Computed values

crystal  space group  functional  formation energy from the elements [eV atom⁻¹]  experiment
Sc$_2$Nb$_3$C$_4$  C2/m  DFT-r2SCAN  -0.74  -
KLiZrSe$_3$  P2$_1$/m  r2SCAN+rVV10  -1.56  -
Cs$_2$Cu$_2$GeBr$_6$  C2/m  r2SCAN+rVV10  -1.03  -
ScPdCuSn  F$\bar{4}$3m  DFT-r2SCAN  -0.63  -
LaZn$_2$AlSi  Imm2  DFT-r2SCAN  -0.50  -
Tl3PuCl6  P21/c  r2SCAN+rVV10  -1.72  -
Rb$_3$AgHg$_2$Cl$_9$  P$\bar{3}$m1  r2SCAN+rVV10  -1.40  -
Tl3Ce2US6  C2/m  r2SCAN+rVV10  -1.56  -
Ti$_5$B$_2$Se  I4/mcm  DFT-r2SCAN  -0.77  -
K$_2$Se$_2$O$_5$  P1  DFT-r2SCAN  -1.33  K2Se2O5 (phase not stated): formation enthalpy = -1250 kJ/mol, or -1.4395 eV/atom (polycrystal, 298.15 K, solution calorimetry)
SrCuGa$_2$  Cmcm  DFT-r2SCAN  -0.41  -
RbTlMgCl$_4$  P2$_1$/m  r2SCAN+rVV10  -1.94  -